Simulation summary

| crystal | space group | theory | result |
|---|---|---|---|
| Y2CN2O2 | P-3m1 | LDA | volume per atom 13.2 Å³/atom |
| CuHg2InTe4 | Cm | vdW-DF3-opt1 | minimum optical phonon frequency ω_min at the Γ point (imaginary modes negative) 15.65 cm⁻¹ |